First-principles data

DFT-r2SCAN run on titanium vanadium silicide Ti3V2Si3 [P63/mcm] finished: density = 4.79 g/cm³, energy above competing phases = -27 meV/atom, states at Fermi level = 0.44 per eV per atom